Q: What does r2SCAN give for FeB4 (P63/mmc)?
A: The plasma frequency ωp is 4.25 eV, the root mean square (RMS) electron velocity on the Fermi surface is 4.29 ×10⁵ m/s, the electrical resistivity times electron MFP is 12.7 ×10⁻¹⁶ Ω m², the minimum plasma energy ħω_p is 3.93 eV, the maximum plasma frequency is 4.81 eV and the figure of merit ρλ along the optimal transport axis is 11.0 ×10⁻¹⁶ Ω m².

Task: estimate the r2SCAN result for ThCd2Sn (P4/mmm).
Answer: hyperbolic window width 0.00 eV and mean imaginary part of the interband dielectric function from 800 to 2500 nm 38

Task: estimate the r2SCAN+rVV10 result for ThAlCsS4 (P21/m).
Answer: energy above the convex hull 40 meV/atom, cohesive energy per atom 5.16 eV atom⁻¹, calculated density 4.44 g/cm³ and ΔEf with SOC -1.850 eV atom⁻¹

Task: estimate the r2SCAN+rVV10 shifted to the HSE06 gap result for BiGdSe3 (R3m).
Answer: RI (long-wavelength limit) 3.20, electronic dielectric constant 10.2, refractive index n (λ = 589 nm) 3.97, static electronic birefringence 0.214, optical birefringence at 589 nm 0.559 and direct optical absorption onset E_onset at 1 μm⁻¹ 1.70 eV

Task: estimate the r2SCAN+rVV10 result for SnUK2Se4 (P2/m).
Answer: average Bader volume per K atom 21.7 Å³, average Bader volume per U atom 21.5 Å³, average Bader volume per Sn atom 24.1 Å³ and average Bader volume per Se atom 37.6 Å³

Q: What does r2SCAN+rVV10 give for Bi4RuCl2 (I4/m)?
A: The energy separation ΔE to the next valence band is 0.14 eV.

Q: What does r2SCAN give for Sr2Si (P63/mmc)?
A: The CIELAB lightness L* is 75, the CIELAB a* is -1, the color parameter b* is -3 and the chroma C* is 3.

Q: What does r2SCAN+rVV10 give for C3H5N5O3Zn (Cc)?
A: The second-order elastic constant C11 is 83.9 GPa, the second-order elastic constant C12 is 39.4 GPa, the second-order elastic constant C13 is 29.3 GPa, the second-order elastic constant C22 is 65.1 GPa, the second-order elastic constant C23 is 24.0 GPa and the second-order elastic constant C33 is 42.0 GPa.

Q: What does r2SCAN+rVV10 give for CuK5P2 (R-3m)?
A: The nearest-neighbour Cu–P distance is 2.21 angstrom, the nearest-neighbour K–P distance is 3.29 angstrom, the nearest-neighbour K–Cu distance is 3.30 angstrom and the K–K nearest-neighbor distance is 3.45 angstrom.

Task: estimate the r2SCAN+rVV10 result for VTlCs2Se4 (I-42m).
Answer: 5p-projected electron count per Cs site in the occupied bands 6.0, barycentre of the filled part of the Cs 5p band referenced to the valence band edge Ev -7.80 eV, 6s-projected electron count per Tl site in the occupied bands 1.8, barycentre of the filled part of the Tl 6s band referenced to the valence band edge Ev -3.95 eV, 6p-projected electron count per Tl site in the occupied bands 1.1 and 3d-projected electron count per V site in the occupied bands 3.7

Q: What does r2SCAN+rVV10 give for K2Au2ThSe4 (C2/m)?
A: The ΔHf is -1.20 eV atom⁻¹.

Q: What does HSE06 give for KRb2Cs3H6 (C2/m)?
A: The calculated energy gap is 3.43 eV.

Q: What does r2SCAN give for SnAuSr (P-6m2)?
A: The reflectivity for light of wavelength 450 nm is 42 %, the reflectivity for light of wavelength 550 nm is 50 %, the reflectivity for light of wavelength 633 nm is 62 % and the reflectivity for light of wavelength 650 nm is 62 %.

Q: What does r2SCAN give for Zn3Ir2Y2 (C2/m)?
A: The CIELAB lightness L* is 78, the CIELAB a* is 2, the color parameter b* is 5 and the chroma C* is 6.

Q: What does r2SCAN give for IrTi2CaO8 (Cmmm)?
A: The me* (DOS) is 5.2 m_e, the effective density of states at the conduction band edge at 300 K is 3e+20 cm⁻³, the gap to the next-higher conduction band in the same spin channel is 0.08 eV, the effective hole mass is 0.87 m_e, the valence-band density-of-states effective mass is 3.1 m_e and the effective valence band density of states (300 K) is 1.4e+20 cm⁻³.

Q: What does r2SCAN+U give for Ti8KO16 (P-1)?
A: The 3p-projected electron count per K site in the occupied bands is 6.0, the occupied K 3p band center relative to the Fermi level is -14.25 eV, the 3d-projected electron count per Ti site in the occupied bands is 1.9, the occupied Ti 3d band center relative to the Fermi level is -6.13 eV, the 2p-projected electron count per O site in the occupied bands is 4.9 and the occupied O 2p band center relative to the Fermi level is -5.43 eV.

Task: estimate the r2SCAN result for Pa4Li3KO12 (Im-3).
Answer: 2p-projected electron count per O site in the occupied bands 4.7 and barycentre of the filled part of the O 2p band referenced to the valence band edge Ev -1.68 eV

Q: What does r2SCAN give for InZn2Pd4Zr (P4/mmm)?
A: The ΔHf is -0.60 eV atom⁻¹.

Task: estimate the r2SCAN+rVV10 result for C21H17NO (P21).
Answer: nearest-neighbour C–H distance 1.08 angstrom, nearest-neighbour C–O distance 1.23 angstrom, nearest-neighbour C–N distance 1.37 angstrom and C–C nearest-neighbor distance 1.38 angstrom

Q: What does r2SCAN+rVV10 give for C9H6O2 (P-1)?
A: The average Bader volume per C atom is 11.0 Å³, the average Bader volume per H atom is 5.3 Å³ and the average Bader volume per O atom is 17.1 Å³.

Q: What does r2SCAN give for FrIn5S8 (C2/m)?
A: The 5s-projected electron count per In site in the occupied bands is 0.9, the barycentre of the filled part of the In 5s band referenced to the valence band edge Ev is -5.48 eV, the 5p-projected electron count per In site in the occupied bands is 1.5, the 3p-projected electron count per S site in the occupied bands is 4.7 and the barycentre of the filled part of the S 3p band referenced to the valence band edge Ev is -1.79 eV.

Task: estimate the r2SCAN + SOC result for CsBr4 (P21/c).
Answer: valence-band spin splitting 0.00 meV, linear spin-splitting coefficient for holes 0.00 eV Å, conduction-band spin splitting 0.00 meV and CB spin-splitting coefficient α 0.00 eV Å

Q: What does r2SCAN give for In5ZnCa6 (Cmmm)?
A: The plasma frequency ωp is 5.25 eV, the root mean square (RMS) electron velocity on the Fermi surface is 8.21 ×10⁵ m/s, the electrical resistivity times electron MFP is 15.7 ×10⁻¹⁶ Ω m², the minimum plasma energy ħω_p is 4.20 eV, the maximum plasma frequency is 5.71 eV and the figure of merit ρλ along the optimal transport axis is 13.4 ×10⁻¹⁶ Ω m².

Task: estimate the HSE06 result for TlLi5O4 (P42/nmc).
Answer: calculated energy gap 3.30 eV

Q: What does r2SCAN give for Sr3Al2TiO9 (P-3m1)?
A: The nearest-neighbour Al–O distance is 1.90 angstrom, the nearest-neighbour Ti–O distance is 1.95 angstrom and the nearest-neighbour Sr–O distance is 2.71 angstrom.

Q: What does r2SCAN give for Mn2NpSi2 (I4/mmm)?
A: The CIELAB lightness L* is 76, the CIELAB a* is -1, the color parameter b* is 5 and the chroma C* is 5.

Task: estimate the r2SCAN result for Co5Ge7 (I4mm).
Answer: Re(ε) at 633 nm 10 and Im(ε) at 633 nm 19

Q: What does r2SCAN give for Al5Ag4Ca2 (Fmmm)?
A: The nearest-neighbour Ag–Al distance is 2.62 angstrom, the Al–Al nearest-neighbor distance is 2.73 angstrom and the nearest-neighbour Ca–Ag distance is 3.14 angstrom.

Q: What does r2SCAN give for Ba3Ag2Zn3 (Cmcm)?
A: The Zn–Zn nearest-neighbor distance is 2.57 angstrom, the nearest-neighbour Ag–Zn distance is 2.74 angstrom, the nearest-neighbour Ba–Zn distance is 3.40 angstrom and the nearest-neighbour Ba–Ag distance is 3.47 angstrom.

Q: What does r2SCAN give for W3Mn3C (Fd-3m)?
A: The W 5d partial density of states at the Fermi level per eV per W atom is 0.46, the Mn 3d partial density of states at the Fermi level per eV per Mn atom is 0.43 and the C 2p partial density of states at the Fermi level per eV per C atom is 0.052.

Q: What does r2SCAN+rVV10 give for URaS3 (Pnma)?
A: The U-projected spin moment magnitude from a calculation with spin-orbit coupling is 1.74 Bohr magnetons and the spin contribution to the total magnetic moment with SOC is 1.88 μB per formula unit.

Q: What does r2SCAN+rVV10 give for C11H12O4 (P-1)?
A: The average Bader charge of C is 0.36 e, the average Bader charge of H is 0.06 e and the average Bader charge of O is -1.16 e.